Within r2SCAN with HSE06's shift, a-Zr$_{0.37}$La$_{0.36}$Hf$_{0.27}$O$_x$ (remark: a learned potential made the glass) is found to have a computed Tauc gap of 5.27 eV and a refractive index at 633 nm of 2.111.
amorphous silicon-tellurium-sulfur (25 at.% Si, 50 at.% Te and 25 at.% S) was studied in r2SCAN+rVV10 (remark: a learned potential made the glass), where its density equals 3.904 g/cm³, its Young's modulus equals 14.5 GPa, its mean coordination equals 2.52, its mean bond length equals 2.429 Å and its formation energy equals -0.203 eV/atom.
amorphous W–Ti–B alloy (71 at.% W, 16 at.% Ti and 13 at.% B) was studied in DFT-r2SCAN (remark: a learned potential made the glass), where its density equals 15.30 g/cm³, its mean coordination equals 12.4, its mean bond length equals 2.798 Å and its formation energy equals 0.183 eV/atom.
Within r2SCAN with HSE06's shift, a-Ge–As–Sb–Te (37 at.% Ge, 22 at.% As, 11 at.% Sb and 30 at.% Te) (remark: a learned potential made the glass) is found to have a refractive index at 1550 nm of 4.956.
a-Si$_{0.63}$La$_{0.37}$O$_x$ was studied in r2SCAN with HSE06's shift (remark: a learned potential made the glass), where its refractive index at 633 nm equals 1.725.
a-Si$_{0.7}$Al$_{0.2}$Ca$_{0.1}$O$_x$ was studied in r2SCAN with HSE06's shift (remark: a learned potential made the glass), where its computed Tauc gap equals 7.10 eV and its refractive index at 633 nm equals 1.517.
a-Sn–As–Sb–Te (15 at.% Sn, 50 at.% As, 5 at.% Sb and 30 at.% Te) was studied in r2SCAN+rVV10 (remark: a learned potential made the glass), where its density equals 5.567 g/cm³, its Young's modulus equals 26.8 GPa, its mean coordination equals 2.93, its mean bond length equals 2.713 Å and its formation energy equals 0.0453 eV/atom.
Within r2SCAN with HSE06's shift, amorphous tin indium oxide (Sn$_{0.55}$In$_{0.45}$O$_{1.775}$) (remark: a learned potential made the glass) is found to have a refractive index at 633 nm of 2.110.
amorphous Ti67Si33 oxide was studied in r2SCAN+rVV10 (remark: a learned potential made the glass), where its density equals 3.297 g/cm³, its Young's modulus equals 86.7 GPa, its mean coordination of the cations equals 4.85, its mean bond length equals 1.828 Å and its formation energy equals -3.16 eV/atom.
amorphous Si oxynitride with 75% N was studied in r2SCAN+rVV10 (remark: a learned potential made the glass), where its density equals 2.911 g/cm³, its Young's modulus equals 212 GPa, its mean coordination of the cations equals 3.99, its mean bond length equals 1.720 Å and its formation energy equals -1.45 eV/atom.
Within DFT-r2SCAN, amorphous Fe–Co–B–P alloy (75 at.% Fe, 5 at.% Co, 10 at.% B and 10 at.% P) (remark: a learned potential made the glass) is found to have a density of 7.282 g/cm³, a mean coordination of 12.2, a mean bond length of 2.516 Å and a formation energy of -0.0398 eV/atom.
amorphous Co–Ta–B alloy (81 at.% Co, 5 at.% Ta and 14 at.% B) was studied in DFT-r2SCAN (remark: a learned potential made the glass), where its density equals 9.262 g/cm³, its mean coordination equals 12.3, its mean bond length equals 2.457 Å and its formation energy equals 0.0422 eV/atom.